Computed values

Q: What does rev-vdW-DF2 give for Hf on Te's site in free-standing monolayer 2H-MoTe2 (remark: the same atoms are lower as another defect; such values missed their lab check)?
A: The transition level above valence band (0/-1) is 1.36 eV, the transition level below conduction band (0/-1) is -0.26 eV and the transition level relative to the vacuum level (0/-1) is -3.72 eV.

Task: estimate the PBEsol result for C in place of O in a stack of (010) monoclinic HfO$_{2}$ between (111) Pt electrodes (1.3 Å from the terminating plane of the electrode at interface 1, local bonding 2 Hf + 1 Pt, density per area 9.4×10¹³ cm⁻²) (remark: one site in one model; the defect moves or rebonds away from this site).
Answer: number of Bader electrons that the electrode gains from the defect 0.22 and Bader charge of the C atom -0.67 e

Task: estimate the CCSD(T)//ωB97X-D3(BJ) result for gaseous RuF2(CO) (name: carbonyldifluororuthenium) (remark: not checked against measurements).
Answer: vertical ionization energy 9.91 eV, adiabatic ionization energy 9.38 eV, vertical electron affinity 2.67 eV, adiabatic electron affinity 2.91 eV and anion vertical detachment energy 3.10 eV

Task: estimate the HSE06 result for a Ru atom occupying a Ge lattice site (Ru$_\text{Ge}$) in rutile GeO$_{2}$ (lowest-energy structure taken separately for each charge) (remark: the supercell may bias an open shell's anisotropy; not checked against measurements).
Answer: lowest principal value of the elastic dipole (positive if it expands the crystal) (charge -1, Fermi level at the valence band top) 5.8 eV, middle principal value of the elastic dipole (positive if it expands the crystal) (charge -1, Fermi level at the valence band top) 10.0 eV and highest principal value of the elastic dipole (positive if it expands the crystal) (charge -1, Fermi level at the valence band top) 14.9 eV